DFT results

Task: estimate the HSE06 result for a N–N defect pair (N_O–N_O) in cubic Y2O3 (q = +2, S = 1, approximate C2 symmetry).
Answer: total spin population on the N atoms 1.72 electrons, total spin population on the O atoms 0.10 electrons and total spin population on the Y atoms 0.19 electrons